Computed values

When Bi4SiSe8 (F-43m, No. 216) is calculated with PBEsol, the effective mass of electrons is 0.21 m_e.
We ran HSE06 on Cu3InSe2 (C2/m, No. 12) (remark: doubtful) and found that its effective mass of electrons is 0.35 m_e.
We ran PBEsol on In2Zn5S8 (I-4m2, No. 119) (-1.6% uniaxial strain along [110]) and found that its effective mass of electrons is 0.17 m_e.
When C18H4F4N4S4 (P-1, No. 2) is calculated with HSE06+D3 (remark: doubtful), the effective mass of electrons is 2.67 m_e.
We ran HSE06+D3 on C2H4P4 (Cc) (remark: doubtful) and found that its effective mass of electrons is 4.80 m_e.
When Ga4In2TeS3Se2 (Cm, No. 8) (+1.5% shear strain between [010] and [001]) is calculated with r²SCAN+D3(BJ), the effective mass of electrons is 0.27 m_e.
When ZrRb2ClBr5 (I4mm, No. 107) is calculated with vdW-DF (remark: doubtful), the effective mass of electrons is 1.97 m_e.
We ran r2SCAN on WSr3S6 (C2/m, No. 12) and found that its effective mass of electrons is 0.48 m_e.
We ran optB88-vdW on Cs3RhF6 (R-3) (remark: doubtful) and found that its effective mass of electrons is 2.34 m_e.
We ran PBEsol on RbF (Fm-3m, No. 225) (on the lattice of CsF) and found that its effective mass of electrons is 0.50 m_e.
We ran HSE06+D3(BJ) on UO2H2 (R-3m, No. 166) and found that its effective mass of electrons is 2.19 m_e.
When C8H12 (C2/c, No. 15) (at 4 GPa) is calculated with r²SCAN+D3(BJ), the effective mass of electrons is 1.08 m_e.
We ran PBEsol on NaBe4As3 (R-3m) and found that its effective mass of electrons is 0.32 m_e.
When Sc2Cu2Se2TeS (P1, No. 1) is calculated with PBEsol (remark: doubtful: the gap is so narrow that the bands may be inverted), the effective mass of electrons is 0.46 m_e.
When HfZrSr2O6 (Fm-3m, No. 225) is calculated with r2SCAN, the effective mass of electrons is 0.51 m_e.
We ran HSEsol on Al5PAs2Sb2 (I-4m2) and found that its effective mass of electrons is 0.22 m_e.